DFT results

Q: What does r²SCAN+rVV10 give for a free-standing ZrO2 slab (parent phase: monoclinic P21/c, orientation: (-111), cation layers: 5) (1 × (2 N replacing 3 O) per surface in a 44 Å² cell) (remark: the same calculation in HSE06 missed its lab check; the k-mesh can miss a band edge)?
A: The ionisation potential from the bulk valence band maximum averaged over the two faces is 6.26 eV.

Task: estimate the r²SCAN+rVV10 result for a free-standing Hf0.5Zr0.5O2 slab (parent phase: monoclinic P21/c, orientation: (111), cation layers: 5) (Hf and Zr occupying alternate planes, +1.5% equibiaxial strain, adsorbate-free) (remark: the same calculation in HSE06 missed its lab check; the k-mesh can miss a band edge).
Answer: ionisation potential from the bulk valence band maximum averaged over the two faces 7.14 eV

Q: What does r²SCAN+rVV10 give for a free-standing (110) film of 5 cation layers cut from polar orthorhombic (Pmn21) HfO2 (indexed on a 3.4 × 5.1 × 3.8 Å cell, at +3% biaxial strain, bare) (remark: not checked against measurements; the k-mesh can miss a band edge)?
A: The IP (average of both sides) is 6.96 eV, the electron affinity referenced to the mean vacuum level of the two surfaces is 3.05 eV and the calculated electronic band gap (counting any surface states) is 3.9 eV.